MgGa2SnN4 (Pmm2)
functional: TASK
remark: doubtful
hole conductivity effective mass (directional harmonic mean): 1.218 m₀

AsF4 (P1), at p = 1.5 GPa
functional: rVV10
lowest zone-center optical phonon frequency (negative if imaginary): 60.74 cm^-1

tungsten aluminum oxide WAlO4 (Cmmm), +2.4% isotropic strain within the (010) plane
functional: rSCAN
mean density of states in a window of roughly ±0.2 eV centred on EF: 0.168 states/eV per atom
E_strain: 20.29 meV atom⁻¹
⟨σ∥⟩ (tension positive): 13.40 GPa

V7Pt (I4/mmm)
functional: MACE-MPA-0 (machine-learned potential)
elastic stiffness coefficient c44: 58.24 GPa
ν_VRH: 0.366
isotropic aggregate VP: 5.917 km/s
shear sound speed (polycrystalline): 2.721 km/s
Debye temperature ΘD from the average sound velocity: 382.8 K

Hf-Nb-Au compound HfNb2Au9 (P-3m1), in the unit cell of Nb2VAu9
functional: r²SCAN
remark: doubtful: a missing or small moment may come from starting with too little spin, or none
lowest zone-center optical phonon frequency (negative if imaginary): -25.71 cm^-1

InAlPAs (Pmm2), +2% biaxial strain in the (001) plane
functional: rVV10
calculated smallest valence-to-conduction band gap at the same k-point: 0.632 eV

V-Al compound V5Al (Cmmm)
functional: r²SCAN
formation energy: -0.1 eV per atom

VPd2Au (Fmmm)
functional: HSE
calculated VBM–CBM gap: 0.0 eV